DFT results

Crystal  Method  Remark  Segregation energy, E_seg, with respect to the most stable bulk site in Ru (negative for attraction) [eV]
Si diffusion along the (11-22)[1-100] symmetric tilt grain boundary in hcp Ru  RPBE  the same calculation in r2SCAN missed its lab check  -0.32